Computed values

* terbium arsenate in I41/amd, No. 141: r²SCAN highest polar LO phonon frequency 935 cm⁻¹
* lithium bifluoride in R-3m, No. 166: r²SCAN highest polar LO phonon frequency 2314 cm⁻¹
* magnesium metasilicate orthopyroxene: r²SCAN highest polar LO phonon frequency 1152 cm⁻¹
* double perovskite NaLa2TaO6: r²SCAN highest polar LO phonon frequency 656 cm⁻¹